First-principles data

Task: estimate the DFT (PBE) result for trigonal Sr2In2AlPb (P3m1, No. 156) (+1.2% uniaxial strain along [1-100]).
Answer: lattice constant a 5.024 Å, density ρ 5.744 g/cm³, mean NN distance 3.111 Å, shortest Pb nearest-neighbour distance 3.066 Å, maximum first-shell bond length around lead 3.420 Å and ⟨ε⊥⟩ -0.589 %

Q: What does DFT (PBEsol) give for orthorhombic Fe5Ni (Cmmm, No. 65) (at 7.5 GPa)?
A: The lattice constant a is 2.831 Å, the unit-cell parameter b is 11.70 Å, the c is 3.911 Å, the density ρ is 8.667 g/cm³, the mean NN distance is 2.401 Å and the mean bond length between the Fe site and its 14 nearest neighbours is 2.571 Å.

Q: What does DFT (PBE) give for ZrO2 (P42/nmc)?
A: The lattice constant a is 3.621 Å, the c is 5.283 Å, the density ρ is 5.908 g/cm³, the mean NN distance is 2.077 Å, the shortest O nearest-neighbour distance is 2.077 Å and the maximum first-shell bond length around oxygen is 2.077 Å.
Experimentally, it has a = 5.11 Å (tetragonal, face-centred fluorite-type cell) and a density of 5.86 g/cm³ (tetragonal).

Q: What does PBE+U give for monoclinic Tl2CrV3O8 (C2/m, No. 12)?
A: The lattice constant a is 11.06 Å, the unit-cell parameter b is 6.409 Å, the c is 6.406 Å and the interaxial angle β in the conventional cell is 125.2 degrees.

Task: estimate the r2SCAN meta-GGA result for rhombohedral Ru4GeSi3 (R3, No. 146) (-2.4% uniaxial strain along [0001]).
Answer: lattice constant a 6.724 Å, c 8.094 Å, density ρ 8.821 g/cm³, mean NN distance 2.393 Å, shortest Si nearest-neighbour distance 2.393 Å and maximum first-shell bond length around silicon 2.968 Å

Task: estimate the r2SCAN meta-GGA result for orthorhombic SnGeO4 (Pnc2, No. 30) (-1.5% biaxial strain in the (001) plane).
Answer: lattice constant a 4.932 Å, unit-cell parameter b 4.489 Å, c 5.626 Å, density ρ 6.808 g/cm³, mean NN distance 1.879 Å and shortest O nearest-neighbour distance 1.840 Å

Q: What does DFT (PBEsol) give for Ge7Si3 (R3m) (-3% biaxial strain in the (0001) plane)?
A: The lattice constant a is 3.845 Å, the c is 49.20 Å, the density ρ is 4.688 g/cm³, the mean NN distance is 2.381 Å, the shortest Si nearest-neighbour distance is 2.351 Å and the maximum first-shell bond length around silicon is 2.404 Å.

Q: What does r2SCAN+D3(BJ) give for TaMo3S5Te3 (Pm) (+1.6% uniaxial strain along [100])?
A: The lattice constant a is 5.874 Å, the unit-cell parameter b is 3.229 Å, the c is 13.32 Å, the density ρ is 6.651 g/cm³, the mean NN distance is 2.497 Å and the shortest S nearest-neighbour distance is 2.387 Å.